Task: estimate the MACE-MPA-0 (machine-learned potential) result for ScPO4 (Cmmm, #65) (remark: without LO-TO splitting).
Answer: ω_max(Γ) 826 cm^-1

Task: estimate the r2SCAN meta-GGA result for BaSrMgAs2 (Cmc2_1, #36).
Answer: unit cell dimension a 4.543 angstrom, cell parameter along the b axis 17.57 angstrom, length of lattice vector c 7.668 angstrom, ρ_calc 4.333 g/cc and mean distance to the closest neighbouring atom 2.899 angstrom

Q: What does BEEF-vdW give for HfZrPt2S8 (C2/m, #12) (remark: doubtful: it relaxed to a cell whose proportions differ from the given one's by over 8%)?
A: The formation enthalpy is -1.00 eV atom⁻¹.

Q: What does rev-vdW-DF2 give for As4Se5 (P2_1/m, #11) (at 3 GPa)?
A: The calculated VBM–CBM gap is 0.77 eV.

Task: estimate the HSE06 hybrid DFT result for Au3InSnBi (R3, #146) (remark: without LO-TO splitting).
Answer: ω_max(Γ) 150 cm^-1

Task: estimate the HSE06 hybrid DFT result for In3AuSb4 (I-42m, #121) (at the lattice parameters of In3GaSb4).
Answer: calculated VBM–CBM gap 0.00 eV

Task: estimate the PBEsol+D3 result for Cu3InGa2Te6 (Cm, #8).
Answer: mean density of states in a window of roughly ±0.4 eV centred on E_F 0.195 states/eV per atom

Q: What does DFT (PBEsol) give for Zr2InGa (P4/mmm)?
A: The mean density of states in a window of roughly ±0.2 eV centred on E_F is 0.676 states/eV per atom, the ⟨v_F⟩ is 4.169 10⁵ m/s, the Hill-averaged shear modulus G_H is 54.20 GPa, the modulus of elasticity (Hill average) is 139.7 GPa, the c11 is 178.3 GPa and the c12 is 73.44 GPa.